Relaxed structures from a DFT study of an adlayer of atomic C on Rh(100)

They can include metastable forms and reference structures, such as a clean host or a free molecule. Learned potentials proposed many of the starting structures, and made any amorphous part.

A slab (C8Rh80), relaxed in rev-vdW-DF2 with the first 48 atoms held:
88
Lattice="10.7803 0 0 0 10.7803 0 0 0 22.5" pbc="T T F"
Rh 0 0 6
Rh 2.695 0 6
Rh 5.39 0 6
Rh 8.085 0 6
Rh 0 2.695 6
Rh 2.695 2.695 6
Rh 5.39 2.695 6
Rh 8.085 2.695 6
Rh 0 5.39 6
Rh 2.695 5.39 6
Rh 5.39 5.39 6
Rh 8.085 5.39 6
Rh 0 8.085 6
Rh 2.695 8.085 6
Rh 5.39 8.085 6
Rh 8.085 8.085 6
Rh 1.347 1.347 7.906
Rh 4.043 1.347 7.906
Rh 6.738 1.347 7.906
Rh 9.433 1.347 7.906
Rh 1.347 4.043 7.906
Rh 4.043 4.043 7.906
Rh 6.738 4.043 7.906
Rh 9.433 4.043 7.906
Rh 1.347 6.738 7.906
Rh 4.043 6.738 7.906
Rh 6.738 6.738 7.906
Rh 9.433 6.738 7.906
Rh 1.347 9.433 7.906
Rh 4.043 9.433 7.906
Rh 6.738 9.433 7.906
Rh 9.433 9.433 7.906
Rh 0 0 9.811
Rh 2.695 0 9.811
Rh 5.39 0 9.811
Rh 8.085 0 9.811
Rh 0 2.695 9.811
Rh 2.695 2.695 9.811
Rh 5.39 2.695 9.811
Rh 8.085 2.695 9.811
Rh 0 5.39 9.811
Rh 2.695 5.39 9.811
Rh 5.39 5.39 9.811
Rh 8.085 5.39 9.811
Rh 0 8.085 9.811
Rh 2.695 8.085 9.811
Rh 5.39 8.085 9.811
Rh 8.085 8.085 9.811
Rh 4.043 1.312 11.699
Rh 9.433 1.311 11.699
Rh 1.348 1.369 11.672
Rh 6.737 1.369 11.672
Rh 4.043 4.036 11.717
Rh 9.433 4.037 11.716
Rh 1.348 4.081 11.703
Rh 6.737 4.081 11.703
Rh 1.347 6.702 11.699
Rh 6.738 6.702 11.699
Rh 4.043 6.759 11.672
Rh 9.433 6.76 11.672
Rh 1.347 9.427 11.717
Rh 6.738 9.427 11.717
Rh 4.043 9.471 11.703
Rh 9.433 9.471 11.703
Rh 0.036 2.663 13.649
Rh 2.66 2.663 13.65
Rh 5.426 2.663 13.65
Rh 8.05 2.663 13.649
Rh 2.73 8.053 13.649
Rh 5.355 8.053 13.649
Rh 8.121 8.053 13.65
Rh 10.744 8.053 13.65
Rh 2.728 0.045 13.774
Rh 5.357 0.045 13.774
Rh 8.118 0.045 13.774
Rh 10.747 0.045 13.774
C 4.043 4.041 13.848
C 9.433 4.042 13.847
Rh 0.033 5.435 13.774
Rh 2.662 5.435 13.774
Rh 5.423 5.435 13.774
Rh 8.053 5.435 13.774
C 1.347 9.431 13.848
C 6.738 9.431 13.848
C 1.347 1.372 14.373
C 6.738 1.372 14.373
C 4.043 6.762 14.373
C 9.433 6.762 14.374

A slab (C10Rh80), relaxed in rev-vdW-DF2 with the first 48 atoms held:
90
Lattice="10.7803 0 0 0 10.7803 0 0 0 22.5" pbc="T T F"
Rh 0 0 6
Rh 2.695 0 6
Rh 5.39 0 6
Rh 8.085 0 6
Rh 0 2.695 6
Rh 2.695 2.695 6
Rh 5.39 2.695 6
Rh 8.085 2.695 6
Rh 0 5.39 6
Rh 2.695 5.39 6
Rh 5.39 5.39 6
Rh 8.085 5.39 6
Rh 0 8.085 6
Rh 2.695 8.085 6
Rh 5.39 8.085 6
Rh 8.085 8.085 6
Rh 1.347 1.347 7.906
Rh 4.043 1.347 7.906
Rh 6.738 1.347 7.906
Rh 9.433 1.347 7.906
Rh 1.347 4.043 7.906
Rh 4.043 4.043 7.906
Rh 6.738 4.043 7.906
Rh 9.433 4.043 7.906
Rh 1.347 6.738 7.906
Rh 4.043 6.738 7.906
Rh 6.738 6.738 7.906
Rh 9.433 6.738 7.906
Rh 1.347 9.433 7.906
Rh 4.043 9.433 7.906
Rh 6.738 9.433 7.906
Rh 9.433 9.433 7.906
Rh 0 0 9.811
Rh 2.695 0 9.811
Rh 5.39 0 9.811
Rh 8.085 0 9.811
Rh 0 2.695 9.811
Rh 2.695 2.695 9.811
Rh 5.39 2.695 9.811
Rh 8.085 2.695 9.811
Rh 0 5.39 9.811
Rh 2.695 5.39 9.811
Rh 5.39 5.39 9.811
Rh 8.085 5.39 9.811
Rh 0 8.085 9.811
Rh 2.695 8.085 9.811
Rh 5.39 8.085 9.811
Rh 8.085 8.085 9.811
Rh 9.445 1.36 11.721
Rh 1.335 4.03 11.721
Rh 4.055 6.75 11.722
Rh 6.725 9.42 11.722
Rh 3.982 1.287 11.764
Rh 6.799 1.286 11.797
Rh 1.333 1.362 11.754
C 5.39 2.695 11.849
Rh 9.447 4.028 11.754
Rh 3.981 4.104 11.797
Rh 6.798 4.103 11.764
Rh 1.409 6.676 11.797
Rh 9.372 6.677 11.764
Rh 6.723 6.752 11.754
C 0 8.085 11.849
Rh 4.057 9.418 11.754
Rh 1.408 9.493 11.764
Rh 9.372 9.494 11.797
Rh 2.695 0 13.747
Rh 0 2.695 13.722
Rh 8.085 5.39 13.747
Rh 5.39 8.085 13.722
Rh 8.085 0 13.773
Rh 10.766 0.017 13.803
Rh 2.679 2.709 13.803
Rh 8.102 2.681 13.803
Rh 0.014 5.373 13.803
Rh 2.695 5.39 13.773
Rh 5.376 5.407 13.803
Rh 2.712 8.071 13.803
Rh 8.069 8.1 13.803
Rh 5.405 10.764 13.803
Rh 5.39 2.695 13.879
Rh 0 8.085 13.879
C 1.345 1.35 14.356
C 6.758 1.327 14.42
C 9.435 4.04 14.356
C 4.022 4.063 14.42
C 1.368 6.717 14.42
C 6.736 6.74 14.355
C 4.045 9.431 14.355
C 9.412 9.453 14.42

A slab (C10Rh80), relaxed in rev-vdW-DF2 with the first 48 atoms held:
90
Lattice="10.7803 0 0 0 10.7803 0 0 0 22.5" pbc="T T F"
Rh 0 0 6
Rh 2.695 0 6
Rh 5.39 0 6
Rh 8.085 0 6
Rh 0 2.695 6
Rh 2.695 2.695 6
Rh 5.39 2.695 6
Rh 8.085 2.695 6
Rh 0 5.39 6
Rh 2.695 5.39 6
Rh 5.39 5.39 6
Rh 8.085 5.39 6
Rh 0 8.085 6
Rh 2.695 8.085 6
Rh 5.39 8.085 6
Rh 8.085 8.085 6
Rh 1.347 1.347 7.906
Rh 4.043 1.347 7.906
Rh 6.738 1.347 7.906
Rh 9.433 1.347 7.906
Rh 1.347 4.043 7.906
Rh 4.043 4.043 7.906
Rh 6.738 4.043 7.906
Rh 9.433 4.043 7.906
Rh 1.347 6.738 7.906
Rh 4.043 6.738 7.906
Rh 6.738 6.738 7.906
Rh 9.433 6.738 7.906
Rh 1.347 9.433 7.906
Rh 4.043 9.433 7.906
Rh 6.738 9.433 7.906
Rh 9.433 9.433 7.906
Rh 0 0 9.811
Rh 2.695 0 9.811
Rh 5.39 0 9.811
Rh 8.085 0 9.811
Rh 0 2.695 9.811
Rh 2.695 2.695 9.811
Rh 5.39 2.695 9.811
Rh 8.085 2.695 9.811
Rh 0 5.39 9.811
Rh 2.695 5.39 9.811
Rh 5.39 5.39 9.811
Rh 8.085 5.39 9.811
Rh 0 8.085 9.811
Rh 2.695 8.085 9.811
Rh 5.39 8.085 9.811
Rh 8.085 8.085 9.811
Rh 1.342 4.037 11.62
Rh 1.337 1.342 11.748
Rh 6.735 1.349 11.718
Rh 4.036 1.353 11.703
Rh 9.436 1.36 11.716
Rh 4.051 4.047 11.735
Rh 6.738 4.045 11.691
Rh 9.428 4.031 11.746
Rh 4.051 6.741 11.716
Rh 6.735 6.749 11.731
Rh 4.051 9.427 11.726
Rh 6.729 9.431 11.705
Rh 1.415 6.674 11.837
Rh 9.383 6.668 11.773
C 0.005 8.068 11.844
Rh 1.408 9.486 11.752
Rh 9.376 9.488 11.785
C 1.332 4.085 13.548
Rh 2.701 0.009 13.719
Rh 5.383 0.01 13.703
Rh 8.069 0.021 13.729
Rh 5.383 2.698 13.696
Rh 8.069 2.708 13.712
Rh 5.402 5.387 13.703
Rh 8.085 5.387 13.723
Rh 5.388 8.091 13.705
Rh 10.755 0.029 13.779
Rh 2.72 8.085 13.795
Rh 8.068 8.108 13.789
Rh 2.71 2.686 13.86
Rh 10.741 2.695 13.866
Rh 2.738 5.413 13.937
Rh 0 8.108 13.881
Rh 10.772 5.415 14.06
C 6.723 1.352 14.304
C 6.728 6.747 14.305
C 4.07 9.45 14.329
C 1.354 1.254 14.39
C 4.165 4.043 14.408
C 9.301 4.038 14.443
C 9.383 9.473 14.398
C 1.393 6.858 14.521

A slab (C10Rh80), relaxed in rev-vdW-DF2 with the first 48 atoms held:
90
Lattice="10.7803 0 0 0 10.7803 0 0 0 22.5" pbc="T T F"
Rh 0 0 6
Rh 2.695 0 6
Rh 5.39 0 6
Rh 8.085 0 6
Rh 0 2.695 6
Rh 2.695 2.695 6
Rh 5.39 2.695 6
Rh 8.085 2.695 6
Rh 0 5.39 6
Rh 2.695 5.39 6
Rh 5.39 5.39 6
Rh 8.085 5.39 6
Rh 0 8.085 6
Rh 2.695 8.085 6
Rh 5.39 8.085 6
Rh 8.085 8.085 6
Rh 1.347 1.347 7.906
Rh 4.043 1.347 7.906
Rh 6.738 1.347 7.906
Rh 9.433 1.347 7.906
Rh 1.347 4.043 7.906
Rh 4.043 4.043 7.906
Rh 6.738 4.043 7.906
Rh 9.433 4.043 7.906
Rh 1.347 6.738 7.906
Rh 4.043 6.738 7.906
Rh 6.738 6.738 7.906
Rh 9.433 6.738 7.906
Rh 1.347 9.433 7.906
Rh 4.043 9.433 7.906
Rh 6.738 9.433 7.906
Rh 9.433 9.433 7.906
Rh 0 0 9.811
Rh 2.695 0 9.811
Rh 5.39 0 9.811
Rh 8.085 0 9.811
Rh 0 2.695 9.811
Rh 2.695 2.695 9.811
Rh 5.39 2.695 9.811
Rh 8.085 2.695 9.811
Rh 0 5.39 9.811
Rh 2.695 5.39 9.811
Rh 5.39 5.39 9.811
Rh 8.085 5.39 9.811
Rh 0 8.085 9.811
Rh 2.695 8.085 9.811
Rh 5.39 8.085 9.811
Rh 8.085 8.085 9.811
Rh 6.742 4.047 11.615
Rh 4.044 1.349 11.703
Rh 6.736 1.34 11.738
Rh 1.339 1.351 11.728
Rh 9.431 1.361 11.716
Rh 1.347 4.032 11.701
Rh 4.035 4.041 11.738
Rh 4.056 6.736 11.716
Rh 4.046 9.424 11.728
Rh 6.727 9.432 11.701
Rh 9.456 4.035 11.751
Rh 1.407 6.677 11.781
Rh 9.365 6.67 11.775
Rh 6.73 6.761 11.751
C 10.77 8.075 11.849
Rh 1.402 9.487 11.756
Rh 9.372 9.493 11.781
C 6.747 4.053 13.541
Rh 2.696 0.001 13.718
Rh 5.38 0.003 13.706
Rh 8.069 0.015 13.733
Rh 0.008 2.693 13.709
Rh 2.698 2.685 13.706
Rh 2.71 5.374 13.733
Rh 5.388 8.093 13.709
Rh 10.756 0.021 13.785
Rh 0.033 5.368 13.788
Rh 2.716 8.061 13.785
Rh 8.062 8.118 13.789
Rh 5.369 2.674 13.87
Rh 8.113 2.68 13.893
Rh 5.375 5.418 13.893
Rh 8.116 5.421 13.903
Rh 10.777 8.082 13.882
C 1.355 1.34 14.32
C 4.035 9.44 14.32
C 6.719 1.24 14.407
C 3.935 4.024 14.407
C 9.552 4.031 14.425
C 1.384 6.72 14.398
C 6.726 6.858 14.426
C 9.415 9.47 14.399

A slab (C10Rh80), relaxed in rev-vdW-DF2 with the first 48 atoms held:
90
Lattice="10.7803 0 0 0 10.7803 0 0 0 22.5" pbc="T T F"
Rh 0 0 6
Rh 2.695 0 6
Rh 5.39 0 6
Rh 8.085 0 6
Rh 0 2.695 6
Rh 2.695 2.695 6
Rh 5.39 2.695 6
Rh 8.085 2.695 6
Rh 0 5.39 6
Rh 2.695 5.39 6
Rh 5.39 5.39 6
Rh 8.085 5.39 6
Rh 0 8.085 6
Rh 2.695 8.085 6
Rh 5.39 8.085 6
Rh 8.085 8.085 6
Rh 1.347 1.347 7.906
Rh 4.043 1.347 7.906
Rh 6.738 1.347 7.906
Rh 9.433 1.347 7.906
Rh 1.347 4.043 7.906
Rh 4.043 4.043 7.906
Rh 6.738 4.043 7.906
Rh 9.433 4.043 7.906
Rh 1.347 6.738 7.906
Rh 4.043 6.738 7.906
Rh 6.738 6.738 7.906
Rh 9.433 6.738 7.906
Rh 1.347 9.433 7.906
Rh 4.043 9.433 7.906
Rh 6.738 9.433 7.906
Rh 9.433 9.433 7.906
Rh 0 0 9.811
Rh 2.695 0 9.811
Rh 5.39 0 9.811
Rh 8.085 0 9.811
Rh 0 2.695 9.811
Rh 2.695 2.695 9.811
Rh 5.39 2.695 9.811
Rh 8.085 2.695 9.811
Rh 0 5.39 9.811
Rh 2.695 5.39 9.811
Rh 5.39 5.39 9.811
Rh 8.085 5.39 9.811
Rh 0 8.085 9.811
Rh 2.695 8.085 9.811
Rh 5.39 8.085 9.811
Rh 8.085 8.085 9.811
Rh 4.042 1.347 11.695
Rh 6.738 1.345 11.715
Rh 1.342 1.359 11.727
Rh 9.436 1.352 11.697
Rh 1.339 4.038 11.71
Rh 4.04 4.043 11.715
Rh 6.743 4.048 11.703
Rh 9.432 4.027 11.736
Rh 4.047 6.741 11.697
Rh 6.722 6.737 11.736
Rh 9.386 6.691 11.73
Rh 4.054 9.428 11.727
Rh 6.733 9.424 11.71
Rh 1.4 6.68 11.806
C 0.038 8.124 11.84
Rh 1.416 9.502 11.769
Rh 9.375 9.486 11.806
Rh 2.698 0.003 13.73
Rh 5.384 0.01 13.703
Rh 8.062 0.007 13.732
Rh 0.011 2.71 13.702
Rh 2.705 2.689 13.703
Rh 5.399 2.704 13.692
Rh 8.088 2.685 13.7
Rh 2.702 5.367 13.732
Rh 5.38 5.393 13.7
C 9.412 6.717 13.712
Rh 5.405 8.096 13.702
Rh 10.761 0.042 13.781
Rh 2.737 8.066 13.782
Rh 8.039 5.344 13.913
Rh 0.022 5.369 13.993
Rh 0.036 8.121 14.004
Rh 8.064 8.107 13.993
C 1.373 1.365 14.323
C 6.714 1.357 14.307
C 4.052 4.019 14.307
C 4.06 9.458 14.323
C 9.427 3.897 14.415
C 6.593 6.732 14.415
C 1.508 6.724 14.468
C 9.418 9.593 14.468

A slab (C12Rh80), relaxed in rev-vdW-DF2 with the first 48 atoms held:
92
Lattice="10.7803 0 0 0 10.7803 0 0 0 22.5" pbc="T T F"
Rh 0 0 6
Rh 2.695 0 6
Rh 5.39 0 6
Rh 8.085 0 6
Rh 0 2.695 6
Rh 2.695 2.695 6
Rh 5.39 2.695 6
Rh 8.085 2.695 6
Rh 0 5.39 6
Rh 2.695 5.39 6
Rh 5.39 5.39 6
Rh 8.085 5.39 6
Rh 0 8.085 6
Rh 2.695 8.085 6
Rh 5.39 8.085 6
Rh 8.085 8.085 6
Rh 1.347 1.347 7.906
Rh 4.043 1.347 7.906
Rh 6.738 1.347 7.906
Rh 9.433 1.347 7.906
Rh 1.347 4.043 7.906
Rh 4.043 4.043 7.906
Rh 6.738 4.043 7.906
Rh 9.433 4.043 7.906
Rh 1.347 6.738 7.906
Rh 4.043 6.738 7.906
Rh 6.738 6.738 7.906
Rh 9.433 6.738 7.906
Rh 1.347 9.433 7.906
Rh 4.043 9.433 7.906
Rh 6.738 9.433 7.906
Rh 9.433 9.433 7.906
Rh 0 0 9.811
Rh 2.695 0 9.811
Rh 5.39 0 9.811
Rh 8.085 0 9.811
Rh 0 2.695 9.811
Rh 2.695 2.695 9.811
Rh 5.39 2.695 9.811
Rh 8.085 2.695 9.811
Rh 0 5.39 9.811
Rh 2.695 5.39 9.811
Rh 5.39 5.39 9.811
Rh 8.085 5.39 9.811
Rh 0 8.085 9.811
Rh 2.695 8.085 9.811
Rh 5.39 8.085 9.811
Rh 8.085 8.085 9.811
Rh 9.437 1.352 11.624
Rh 1.343 4.038 11.728
Rh 3.979 1.278 11.772
Rh 1.341 1.374 11.752
C 5.413 2.68 11.832
Rh 9.459 4.036 11.752
Rh 4.002 4.106 11.819
Rh 6.82 4.088 11.786
Rh 1.411 6.697 11.819
Rh 6.724 6.737 11.783
Rh 9.363 6.674 11.772
Rh 4.062 6.757 11.771
C 10.765 8.108 11.832
Rh 4.042 9.419 11.784
Rh 6.707 9.402 11.78
Rh 1.394 9.515 11.786
Rh 6.796 1.256 11.877
Rh 9.341 9.491 11.877
C 5.386 8.081 12.536
C 9.384 1.3 13.554
Rh 2.658 0.022 13.79
Rh 2.66 2.717 13.81
Rh 0.021 5.355 13.81
Rh 2.71 5.406 13.793
Rh 8.107 5.353 13.79
Rh -0.001 2.694 13.856
Rh 5.373 2.683 13.875
Rh 5.424 5.42 13.877
Rh 8.018 8.029 13.886
Rh 2.725 8.119 13.877
Rh 10.768 8.068 13.875
Rh 5.334 10.713 13.887
Rh 8.025 10.721 14.033
Rh 8.068 2.672 14.068
Rh 10.757 10.763 14.067
C 4.027 4.072 14.404
C 1.377 6.722 14.404
C 6.595 1.287 14.541
C 1.429 1.362 14.487
C 9.447 4.125 14.488
Rh 5.374 8.069 14.454
C 9.372 9.29 14.54
C 6.819 6.615 14.611
C 3.919 9.514 14.612

A slab (C12Rh80), relaxed in rev-vdW-DF2 with the first 48 atoms held:
92
Lattice="10.7803 0 0 0 10.7803 0 0 0 22.5" pbc="T T F"
Rh 0 0 6
Rh 2.695 0 6
Rh 5.39 0 6
Rh 8.085 0 6
Rh 0 2.695 6
Rh 2.695 2.695 6
Rh 5.39 2.695 6
Rh 8.085 2.695 6
Rh 0 5.39 6
Rh 2.695 5.39 6
Rh 5.39 5.39 6
Rh 8.085 5.39 6
Rh 0 8.085 6
Rh 2.695 8.085 6
Rh 5.39 8.085 6
Rh 8.085 8.085 6
Rh 1.347 1.347 7.906
Rh 4.043 1.347 7.906
Rh 6.738 1.347 7.906
Rh 9.433 1.347 7.906
Rh 1.347 4.043 7.906
Rh 4.043 4.043 7.906
Rh 6.738 4.043 7.906
Rh 9.433 4.043 7.906
Rh 1.347 6.738 7.906
Rh 4.043 6.738 7.906
Rh 6.738 6.738 7.906
Rh 9.433 6.738 7.906
Rh 1.347 9.433 7.906
Rh 4.043 9.433 7.906
Rh 6.738 9.433 7.906
Rh 9.433 9.433 7.906
Rh 0 0 9.811
Rh 2.695 0 9.811
Rh 5.39 0 9.811
Rh 8.085 0 9.811
Rh 0 2.695 9.811
Rh 2.695 2.695 9.811
Rh 5.39 2.695 9.811
Rh 8.085 2.695 9.811
Rh 0 5.39 9.811
Rh 2.695 5.39 9.811
Rh 5.39 5.39 9.811
Rh 8.085 5.39 9.811
Rh 0 8.085 9.811
Rh 2.695 8.085 9.811
Rh 5.39 8.085 9.811
Rh 8.085 8.085 9.811
Rh 9.453 1.368 11.629
Rh 1.327 4.022 11.63
Rh 4.053 6.748 11.727
Rh 6.721 6.754 11.738
Rh 4.059 9.416 11.738
Rh 6.729 9.423 11.727
Rh 3.972 1.293 11.778
Rh 6.803 1.288 11.839
Rh 1.333 1.361 11.785
C 5.389 2.696 11.829
Rh 9.447 4.029 11.785
Rh 3.976 4.103 11.839
Rh 6.808 4.098 11.778
Rh 1.408 6.671 11.839
Rh 9.378 6.667 11.778
C 0.001 8.084 11.828
Rh 1.403 9.503 11.778
Rh 9.374 9.498 11.839
C 9.47 1.385 13.542
C 1.309 4.005 13.542
Rh 5.391 8.086 13.731
Rh 2.692 0.002 13.773
Rh 5.387 5.408 13.808
Rh 8.088 5.387 13.773
Rh 2.713 8.081 13.808
Rh 8.069 8.088 13.808
Rh 5.393 10.765 13.809
Rh 5.389 2.696 13.876
Rh 0.001 8.085 13.875
Rh 2.699 5.393 13.97
Rh 8.081 10.776 13.967
Rh 0.012 0.009 14.069
Rh 2.685 2.681 14.067
Rh 8.093 2.707 14.067
Rh 10.767 5.381 14.067
Rh 10.779 2.696 14.312
C 6.725 6.751 14.365
C 4.055 9.42 14.364
C 6.637 1.303 14.526
C 4.143 4.089 14.528
C 1.393 6.839 14.528
C 9.388 9.331 14.525
C 1.489 1.206 14.669
C 9.292 4.184 14.669

A slab (C12Rh80), relaxed in rev-vdW-DF2 with the first 48 atoms held:
92
Lattice="10.7803 0 0 0 10.7803 0 0 0 22.5" pbc="T T F"
Rh 0 0 6
Rh 2.695 0 6
Rh 5.39 0 6
Rh 8.085 0 6
Rh 0 2.695 6
Rh 2.695 2.695 6
Rh 5.39 2.695 6
Rh 8.085 2.695 6
Rh 0 5.39 6
Rh 2.695 5.39 6
Rh 5.39 5.39 6
Rh 8.085 5.39 6
Rh 0 8.085 6
Rh 2.695 8.085 6
Rh 5.39 8.085 6
Rh 8.085 8.085 6
Rh 1.347 1.347 7.906
Rh 4.043 1.347 7.906
Rh 6.738 1.347 7.906
Rh 9.433 1.347 7.906
Rh 1.347 4.043 7.906
Rh 4.043 4.043 7.906
Rh 6.738 4.043 7.906
Rh 9.433 4.043 7.906
Rh 1.347 6.738 7.906
Rh 4.043 6.738 7.906
Rh 6.738 6.738 7.906
Rh 9.433 6.738 7.906
Rh 1.347 9.433 7.906
Rh 4.043 9.433 7.906
Rh 6.738 9.433 7.906
Rh 9.433 9.433 7.906
Rh 0 0 9.811
Rh 2.695 0 9.811
Rh 5.39 0 9.811
Rh 8.085 0 9.811
Rh 0 2.695 9.811
Rh 2.695 2.695 9.811
Rh 5.39 2.695 9.811
Rh 8.085 2.695 9.811
Rh 0 5.39 9.811
Rh 2.695 5.39 9.811
Rh 5.39 5.39 9.811
Rh 8.085 5.39 9.811
Rh 0 8.085 9.811
Rh 2.695 8.085 9.811
Rh 5.39 8.085 9.811
Rh 8.085 8.085 9.811
Rh 9.435 1.365 11.63
Rh 4.055 6.753 11.732
Rh 6.725 9.414 11.736
Rh 4.04 1.257 11.804
C 5.494 2.685 11.847
Rh 9.441 4.021 11.79
Rh 1.253 4.101 11.803
Rh 4.043 4.124 11.849
Rh 6.832 4.111 11.792
Rh 1.417 6.696 11.818
Rh 9.372 6.676 11.771
Rh 6.723 6.759 11.751
C 10.768 8.098 11.84
Rh 4.053 9.405 11.76
Rh 1.412 9.485 11.793
Rh 1.244 1.278 11.882
Rh 6.83 1.263 11.856
C 2.596 2.682 11.859
Rh 9.368 9.505 11.852
C 9.458 1.352 13.564
Rh 5.401 8.091 13.743
Rh 0.01 5.375 13.841
Rh 5.403 5.422 13.835
Rh 8.098 5.399 13.786
Rh 2.716 8.073 13.829
Rh 8.072 8.091 13.819
Rh 2.685 10.752 13.849
Rh 5.395 10.759 13.833
Rh 2.701 2.697 13.927
Rh 5.42 2.711 13.91
Rh 2.709 5.407 13.858
Rh 10.779 8.073 13.889
Rh 8.069 10.761 13.995
Rh 0.019 2.7 14.081
Rh 8.1 2.709 14.053
Rh 10.777 10.758 14.11
C 6.738 6.751 14.405
C 4.058 9.403 14.412
C 4.062 4.1 14.475
C 9.427 4.168 14.54
C 1.373 6.729 14.46
C 1.464 1.307 14.593
C 6.641 1.304 14.554
C 9.394 9.317 14.572

A slab (C12Rh80), relaxed in rev-vdW-DF2 with the first 48 atoms held:
92
Lattice="10.7803 0 0 0 10.7803 0 0 0 22.5" pbc="T T F"
Rh 0 0 6
Rh 2.695 0 6
Rh 5.39 0 6
Rh 8.085 0 6
Rh 0 2.695 6
Rh 2.695 2.695 6
Rh 5.39 2.695 6
Rh 8.085 2.695 6
Rh 0 5.39 6
Rh 2.695 5.39 6
Rh 5.39 5.39 6
Rh 8.085 5.39 6
Rh 0 8.085 6
Rh 2.695 8.085 6
Rh 5.39 8.085 6
Rh 8.085 8.085 6
Rh 1.347 1.347 7.906
Rh 4.043 1.347 7.906
Rh 6.738 1.347 7.906
Rh 9.433 1.347 7.906
Rh 1.347 4.043 7.906
Rh 4.043 4.043 7.906
Rh 6.738 4.043 7.906
Rh 9.433 4.043 7.906
Rh 1.347 6.738 7.906
Rh 4.043 6.738 7.906
Rh 6.738 6.738 7.906
Rh 9.433 6.738 7.906
Rh 1.347 9.433 7.906
Rh 4.043 9.433 7.906
Rh 6.738 9.433 7.906
Rh 9.433 9.433 7.906
Rh 0 0 9.811
Rh 2.695 0 9.811
Rh 5.39 0 9.811
Rh 8.085 0 9.811
Rh 0 2.695 9.811
Rh 2.695 2.695 9.811
Rh 5.39 2.695 9.811
Rh 8.085 2.695 9.811
Rh 0 5.39 9.811
Rh 2.695 5.39 9.811
Rh 5.39 5.39 9.811
Rh 8.085 5.39 9.811
Rh 0 8.085 9.811
Rh 2.695 8.085 9.811
Rh 5.39 8.085 9.811
Rh 8.085 8.085 9.811
Rh 9.438 1.345 11.625
Rh 1.338 9.427 11.628
Rh 6.75 4.031 11.728
Rh 9.426 4.041 11.744
Rh 9.449 6.745 11.722
Rh 4.099 1.292 11.789
Rh 6.734 1.369 11.761
C 2.662 2.666 11.832
Rh 1.28 4.088 11.777
Rh 4.101 4.088 11.806
Rh 1.346 6.743 11.759
Rh 3.975 6.699 11.782
Rh 6.793 6.688 11.787
C 5.384 8.109 11.84
Rh 9.435 9.412 11.751
Rh 6.806 9.509 11.778
Rh 1.279 1.266 11.932
Rh 3.963 9.493 11.863
C 9.558 1.341 13.531
C 1.404 9.509 13.539
Rh 0.013 5.39 13.749
Rh 5.404 0.027 13.827
Rh 5.448 2.723 13.798
Rh 2.721 5.43 13.81
Rh 5.434 5.398 13.828
Rh 8.121 5.39 13.756
Rh 8.139 8.074 13.791
Rh 2.735 2.73 13.905
Rh 8.135 2.716 13.865
Rh 0.027 8.095 13.884
Rh 5.437 8.102 13.895
Rh 8.129 10.773 13.902
Rh 0.05 2.704 14.141
Rh 2.73 8.123 14.058
Rh 2.722 0.048 14.161
Rh 0.019 10.764 14.325
C 6.695 1.371 14.42
C 4.1 4.089 14.424
C 1.355 6.652 14.443
C 6.795 6.715 14.413
C 9.442 4.168 14.488
C 9.348 9.312 14.595
C 4.192 9.459 14.593
C 1.504 1.491 14.772

A slab (C14Rh80), relaxed in rev-vdW-DF2 with the first 48 atoms held:
94
Lattice="10.7803 0 0 0 10.7803 0 0 0 22.5" pbc="T T F"
Rh 0 0 6
Rh 2.695 0 6
Rh 5.39 0 6
Rh 8.085 0 6
Rh 0 2.695 6
Rh 2.695 2.695 6
Rh 5.39 2.695 6
Rh 8.085 2.695 6
Rh 0 5.39 6
Rh 2.695 5.39 6
Rh 5.39 5.39 6
Rh 8.085 5.39 6
Rh 0 8.085 6
Rh 2.695 8.085 6
Rh 5.39 8.085 6
Rh 8.085 8.085 6
Rh 1.347 1.347 7.906
Rh 4.043 1.347 7.906
Rh 6.738 1.347 7.906
Rh 9.433 1.347 7.906
Rh 1.347 4.043 7.906
Rh 4.043 4.043 7.906
Rh 6.738 4.043 7.906
Rh 9.433 4.043 7.906
Rh 1.347 6.738 7.906
Rh 4.043 6.738 7.906
Rh 6.738 6.738 7.906
Rh 9.433 6.738 7.906
Rh 1.347 9.433 7.906
Rh 4.043 9.433 7.906
Rh 6.738 9.433 7.906
Rh 9.433 9.433 7.906
Rh 0 0 9.811
Rh 2.695 0 9.811
Rh 5.39 0 9.811
Rh 8.085 0 9.811
Rh 0 2.695 9.811
Rh 2.695 2.695 9.811
Rh 5.39 2.695 9.811
Rh 8.085 2.695 9.811
Rh 0 5.39 9.811
Rh 2.695 5.39 9.811
Rh 5.39 5.39 9.811
Rh 8.085 5.39 9.811
Rh 0 8.085 9.811
Rh 2.695 8.085 9.811
Rh 5.39 8.085 9.811
Rh 8.085 8.085 9.811
Rh 9.431 1.363 11.629
Rh 4.056 6.755 11.623
Rh 6.721 9.412 11.63
Rh 4.056 1.248 11.827
C 2.614 2.694 11.837
C 5.507 2.671 11.828
Rh 9.441 4.018 11.771
Rh 1.262 4.11 11.808
Rh 6.826 4.111 11.807
Rh 9.364 6.686 11.786
Rh 6.721 6.758 11.781
C 10.757 8.113 11.826
Rh 4.054 9.405 11.793
Rh 1.416 9.482 11.805
Rh 1.25 1.287 11.865
Rh 6.841 1.251 11.925
Rh 4.052 4.129 11.906
Rh 1.415 6.705 11.855
Rh 9.354 9.512 11.911
C 9.407 1.323 13.545
C 4.058 6.748 13.535
C 6.724 9.437 13.532
Rh 8.09 5.398 13.808
Rh 2.683 2.685 13.929
Rh 5.411 2.71 13.932
Rh 0.002 5.372 13.851
Rh 10.773 8.073 13.906
Rh 2.679 10.746 13.864
Rh 8.086 2.695 14.112
Rh 10.77 2.691 14.053
Rh 2.699 5.392 14.101
Rh 5.413 5.415 14.103
Rh 2.698 8.082 14.088
Rh 8.065 8.088 14.1
Rh 5.383 10.772 14.121
Rh 10.758 10.765 14.127
Rh 5.384 8.095 14.261
Rh 8.067 10.775 14.298
C 9.434 4.151 14.538
C 1.435 1.32 14.579
C 4.038 3.961 14.6
C 1.243 6.702 14.579
C 6.635 1.446 14.744
C 6.871 6.609 14.691
C 9.526 9.315 14.733
C 3.916 9.536 14.703
